{"compound": "Ag3TaSe4", "space_group": "P-43m", "method": "DD-PBE0", "computed minimum direct band gap [eV]": 3.362}
{"compound": "ordered Sc0.25In0.5Al0.25N", "space_group": "Cmmm", "method": "optB88-vdW", "computed minimum direct band gap [eV]": 1.008}
{"compound": "CdI2-type hafnium(IV) sulfide", "system": "at 4.5 GPa", "method": "rev-vdW-DF2", "computed minimum direct band gap [eV]": 1.491}
{"compound": "NaBC", "space_group": "P63/mmc", "system": "+1.5% biaxial strain in the (0001) plane", "method": "r2SCANh", "computed minimum direct band gap [eV]": 2.095}
{"compound": "BaSrO4", "space_group": "Cmmm", "system": "-0.5% biaxial strain in the (100) plane", "method": "HSE06", "computed minimum direct band gap [eV]": 4.208}
{"compound": "ordered Mg0.25Cd0.75O", "space_group": "P-4m2", "method": "LDA", "remark": "doubtful: the gap is so narrow that the bands may be crossed or inverted", "computed minimum direct band gap [eV]": 0.137}
{"compound": "CsHO", "space_group": "Cmc21", "system": "-1.5% biaxial strain in the (001) plane", "method": "DD-r2SCANH", "computed minimum direct band gap [eV]": 7.561}
{"compound": "InSiTe3", "space_group": "P-31m", "system": "-2.4% uniaxial strain along [1-100]", "method": "HSE06+D3", "computed minimum direct band gap [eV]": 1.259, "E(ε) − E(0) [meV/atom]": 4.233, "uniaxial stress (tension positive) [GPa]": -1.853}